Simulation summary

clean Si(001)-2×1, reaction Si3H8(g) → SiH(SiH3)2* + H* (dissociative adsorption) at neighbouring atoms of two dimers in one row (bare Si and bare Si), 2.36 nm² cell; transition-state theory on RPBE//r2SCAN+rVV10 (remark: r2SCAN+rVV10 missed its lab check on barriers; a barrierless path may exist; a state with two lone dangling bonds may have a lower, spin-polarized form); decadic logarithm of the rate per available site in 1/s, from the gas phase over the barrier, at 1 Torr and 400 °C -2.3; decadic logarithm of the rate per available site in 1/s, from the gas phase over the barrier, at 1 Torr and 600 °C -1.5; decadic logarithm of the rate per available site in 1/s, from the gas phase over the barrier, at 1 Torr and 800 °C -1.0; decadic logarithm of the rate per available site in 1/s, from the gas phase over the barrier, at 1 Torr and 1000 °C -0.6
amorphous SiO₂ with a surface OH density of 4.1 nm⁻², etch step (*O)3Si(OH) + H3PO4(g) → (*O)2Si(OH)(OPO(OH)2) + *OH (H3PO4 breaking the Si-O back bond), reaction site: Si, initial bonds to O: 1.59, 1.62, 1.64 and 1.65 Å, bond broken: 1.65 Å, cell area: 1.45 nm²; transition-state theory on HSE06-D3(BJ)//r2SCAN+rVV10 (remark: r2SCAN+rVV10 missed its lab check on barriers; a higher saddle may lie on the way; one patch of a glass that a learned potential made; one site of one small amorphous model; the surface is metastable, as it has a lower form); log base 10 of the number of barrier crossings per second per open site from the gas at 600 °C and 1 Torr 1.1; log₁₀[k(25 °C)/s⁻¹] for reaction from the adsorbed complex -7.6; log₁₀[k(250 °C)/s⁻¹] for reaction from the adsorbed complex 1.1; log₁₀[k(600 °C)/s⁻¹] for reaction from the adsorbed complex 5.7